Simulation summary

HfTiC<sub>2</sub> [No. 141] / r²SCAN / minimum optical phonon frequency ω<sub>min</sub> at the Γ point (imaginary modes negative) 171.7 cm⁻¹
L10 titanium aluminide / r²SCAN / bulk elastic modulus 121 GPa; vs measured: TiAl (γ, P4/mmm): bulk modulus 111 GPa
L12 PtCu<sub>3</sub>, under 4.5 GPa pressure / PET-OMAD-S (machine-learned potential) / longitudinal sound velocity v<sub>l</sub> (polycrystalline) 4.603 km/s / S-wave velocity of the polycrystalline material 2.219 km/s / θ<sub>D</sub>^el 324.1 K
Ru<sub>2</sub>PtNi [No. 187] / PET-OMAD-S (machine-learned potential) / minimum optical phonon frequency ω<sub>min</sub> at the Γ point (imaginary modes negative) 101.5 cm⁻¹